Task: estimate the r2SCAN+rVV10 result for monoclinic Sn$_{2}$BeN$_{2}$ in Pm.
Answer: volume 14.2 Å³ per atom